| formula | symmetry | system | theory | remark | result |
|---|---|---|---|---|---|
| AgZn2GaS4 | I-42m, no. 121 | - | r2SCAN | - | effective e33 along the optimum direction 0.16 C/m2; effective d33 along the optimum direction 2.1 pC/N; largest shear piezoelectric strain coefficient 4.3 pC/N; magnitude of the hydrostatic piezoelectric strain constant 0.0 pC/N; largest longitudinal piezoelectric voltage constant 26.6 mV m/N; highest electromechanical coupling constant K² (thickness mode) 0.3 % |
| HoSe2 | P4/nmm, no. 129 | p-type conduction | r2SCAN + spin-orbit coupling | The undoped crystal's own electrons and holes change the coefficient by 10 μV/K or more up to 10²⁰ per cm³ at 300 K, up to 10²¹ at 600 K and up to 10²¹ at 900 K, and the second set's often at heavier doping and lower temperature too. Those values hang on the overlap, and on giving electrons and holes the same relaxation time. r2SCAN can close a real gap | thermopower at 900 K for a doping level of 1e+18 cm⁻³ 1 μV/K; thermopower at 900 K for a doping level of 1e+19 cm⁻³ 1 μV/K; thermopower at 900 K for a doping level of 1e+20 cm⁻³ 1 μV/K; thermopower at 900 K for a doping level of 1e+21 cm⁻³ 0 μV/K |
| ZrSi2O6 | C2/c, no. 15 | at a temperature of 300 K | r2SCAN | - | κL,a 8.3 W/mK; LTC along the b-axis 8.2 W/mK; κ_lat (c axis) 12 W/mK |
| LiZnPO4 | Pna2_1, no. 33 | - | r2SCAN | - | max. phonon frequency 1152 cm⁻¹; highest LO phonon frequency at Γ 1152 cm⁻¹; mean phonon frequency 473 cm⁻¹; Debye temperature from the mean lattice vibrational frequency 908 K; largest phonon DOS gap 291 cm⁻¹; ZPVE 88.0 meV atom⁻¹ |
| Ba2MgC6O6N6 | R-3, no. 148 | electrons in the conduction band | HSE06 + spin-orbit coupling | - | maximum S²σ/τ at 300 K 12 ×10¹⁰ W/(m K² s); maximum S²σ/τ at 600 K 18 ×10¹⁰ W/(m K² s); maximum S²σ/τ at 900 K 20 ×10¹⁰ W/(m K² s) |
| In2(BF4)F | Cm, no. 8 | - | r2SCAN+rVV10 and r2SCAN | signs depend on the cell's orientation | piezoelectric stress constant (e31) -0.31 C/m2; piezoelectric stress constant (e32) -0.03 C/m2; piezoelectric stress constant (e33) -0.21 C/m2; piezoelectric stress constant (e35) 0.01 C/m2 |
| Sn7GeO16 | Immm | Sn 3d5/2 core level | HSE06 | - | binding energy with respect to the top of the valence band 481.17 eV |
| Zr2GeSiTe2 | P-4m2, no. 115 | - | r2SCAN | - | unscreened plasma frequency 3.4 eV; RMS Fermi speed 0.70 ×10⁶ m/s; N_↑(EF) + N_↓(EF) 0.22 per eV per atom; electron-phonon interaction constant λel-ph 0.19; transport electron-phonon coupling constant 0.21; energy below which phonons contribute 50% of the transport coupling constant λtr 24 meV |
| Ca3Ni4Ga4 | I-43m, no. 217 | - | r2SCAN | - | phonon cutoff energy 37 meV |
| AgAuF6 | P312, no. 149 | - | r2SCAN | - | avg. on-site spring constant k of Ag 115 N/m; avg. on-site spring constant k of Au 815 N/m; avg. on-site spring constant k of F 120 N/m |
| Li2BaSi | Pmmn, no. 59 | - | r2SCAN + spin-orbit coupling | The undoped crystal's own electrons and holes change the coefficient by 10 μV/K or more up to 10²⁰ per cm³ at 300 K, up to 10²⁰ at 600 K and up to 10²⁰ at 900 K, and the second set's often at heavier doping and lower temperature too. Those values hang on the overlap, and on giving electrons and holes the same relaxation time. r2SCAN can close a real gap. HSE06 gives these bands no gap | intrinsic σ/τ along the a axis at 300 K 19 ×10¹⁸ per Ω m s; intrinsic σ/τ along the a axis at 600 K 23 ×10¹⁸ per Ω m s; intrinsic σ/τ along the a axis at 900 K 27 ×10¹⁸ per Ω m s; intrinsic b-axis conductivity per unit relaxation time (σb/τ) at T = 300 K 8.0 ×10¹⁸ per Ω m s; intrinsic b-axis conductivity per unit relaxation time (σb/τ) at T = 600 K 9.5 ×10¹⁸ per Ω m s; intrinsic b-axis conductivity per unit relaxation time (σb/τ) at T = 900 K 12 ×10¹⁸ per Ω m s |
| MgBe2S3 | Cc, no. 9 | p-type conduction | HSE06 + spin-orbit coupling | - | thermopower at 900 K for a doping level of 1e+18 cm⁻³ 753 μV/K; thermopower at 900 K for a doping level of 1e+19 cm⁻³ 555 μV/K; thermopower at 900 K for a doping level of 1e+20 cm⁻³ 359 μV/K; thermopower at 900 K for a doping level of 1e+21 cm⁻³ 176 μV/K |
| PrOs2B2 | Fddd, no. 70 | - | r2SCAN | - | Pr RMS displacement per axis at 0 K 0.035 Å; Os RMS displacement per axis at 0 K 0.028 Å; B RMS displacement per axis at 0 K 0.058 Å |
| ZnSiAsP | Cc, no. 9 | - | HSE06 | - | ion-clamped dielectric constant 9.56; refractive index n 3.09; birefringence 0.020; sub-gap reflectivity R 0.261; electronic polarizability αe 14.2 Å³ per formula unit |
| PdBr2 | C2/c, no. 15 | - | r2SCAN+rVV10 | - | Pd phonon band center 146 cm⁻¹; Br phonon band center 128 cm⁻¹ |
| KLiZnO2 | C2/m, no. 12 | at a temperature of 300 K | r2SCAN | - | lattice thermal conductivity 4.0 W/mK; lattice thermal conductivity without isotope scattering 4.0 W/mK; phonon thermal conductivity for a grain size of 100 nm 3.2 W/mK; lattice thermal diffusivity 1.5 mm²/s; isochoric volumetric heat capacity 2.65 MJ/(m³ K); specific-heat-weighted anharmonic phonon linewidth in percent of frequency 2.9 |